triclinic Ge2SnSiO8 (P1) by LAK (remark: doubtful: it includes the strain energy of another functional's geometry) → GeSiO4–GeSnO4 mixing energy (C2 endmembers as reference) -3.326 meV per atom